1. B2NSb (R3m): SCAN (remark: doubtful: it includes the strain energy of another functional's geometry) formation energy from the elements 0.76 eV/atom
2. MoSn2 (P6_222), +1.6% biaxial strain in the (0001) plane, other dimensions held: SevenNet-l3i5 (machine-learned potential) (remark: doubtful: it relaxed to a cell whose proportions differ from the given one's by over 8%) lowest optical-branch frequency at the BZ center (negative for an imaginary mode) -99.12 cm^-1
3. L12 Co3Pt: SevenNet-l3i5 (machine-learned potential) mean atomic volume 12.2 Å³/atom
4. cubic double perovskite Sr2ZnMoO6, -3% biaxial strain in the (110) plane: GGA-PBE (remark: doubtful) orientationally averaged effective hole mass (harmonic average) 0.699 m_0
5. HfSi3O8 (C2): r²SCAN (remark: doubtful: it includes the strain energy of another functional's geometry) formation energy from the elements -3.15 eV/atom
6. RuSbS (P21/c), +1.5% uniaxial strain along [010], other dimensions held: GLLB-SC (remark: doubtful) orientationally averaged effective hole mass (harmonic average) 0.645 m_0
7. Nb2CoAlS2 (Pm), -1.5% uniaxial strain along [100]: r²SCAN density of states N(E) averaged over approximately EF ± 0.2 eV 0.333 states/eV per atom
8. YLuAl2O6 (I-42m), on the lattice of LaLuAl2O6: LDA average nearest-neighbor distance 1.970 Å, ⟨dNN⟩ (Y site, 12-fold coordination) 2.631 Å
9. LiSrTiH6 (F-43m): PET-OMat-S (machine-learned potential) formation energy from the elements -0.22 eV/atom
10. Sn3SiO8 (P2/m), at 10 GPa: rigid-ion Morse (force field) mean atomic volume 10.6 Å³/atom
11. Sb (antimony) (Im-3m): PBE+D3(BJ) density of states N(E) averaged over approximately EF ± 0.2 eV 0.601 states/eV per atom
12. Sc4InB2N7 (Cm), +0.5% biaxial strain in the (001) plane: GGA-PBE calculated minimum direct band gap 0.951 eV
13. rutile hafnium oxide: vdW-DF2 (remark: doubtful: it includes the strain energy of another functional's geometry) formation energy from the elements -3.82 eV/atom [measured: HfO2 (phase not stated): formation enthalpy -1140 kJ/mol (293 K)]
14. TiV4Zn3 (Ibam): GGA-PBE calculated k-mesh bandgap (can be wider than the actual bandgap, values under 0.1 eV given as 0) 0.00 eV
15. Ba2LuAg3O6 (P4/mmm): GGA-PBEsol formation energy from the elements -1.67 eV/atom
16. VW2MoS8 (P3m1): LDA density of states N(E) averaged over approximately EF ± 0.4 eV 0.209 states/eV per atom, maximum atom-resolved spin moment 0.000 Bohr magnetons